Q: What does HSE give for nitrogen substituting for oxygen near the interface of amorphous Al₂O₃ on amorphous InGaZn₄O₇ (6.4 Å into the amorphous InGaZn4O7 from interface 1) (remark: one site in one model; the glass itself may hold the carrier; includes a wider rearrangement of the stack; this method missed its lab check)?
A: The E_t − E_v (+2/+1), a-InGaZn₄O₇ is 1.48 eV, the E_t − E_v (+2/-1), a-InGaZn₄O₇ is 1.48 eV and the E_t − E_v (+1/-1), a-InGaZn₄O₇ is 1.49 eV.

Task: estimate the r²SCAN result for extra H atom at an interstitial site near the amorphous HfO₂/amorphous InGaZn₄O₇ interface (2.7 Å into the amorphous HfO2 from interface 1, bonded to 1 O at charge +1, bonded to 1 Ga + 1 Zn at charge -1) (remark: one site in one model; a metastable level in HSE06; its depth differs with its charge; the same calculation in HSE06 missed its lab check).
Answer: E_t − E_v (0/-1), a-InGaZn₄O₇ 0.44 eV